First-principles data

Compound & Symmetry & Case & Functional & Result \\
\hline
HfAgAuZn & F-43m & 197Au Mössbauer spectrum & r²SCAN & quadrupole splitting (Au) 0.00 mm/s \\
CaZn$_{2}$Ge$_{2}$ & I4/mmm & - & r²SCAN & states at the Fermi level 0.21 per eV per atom \\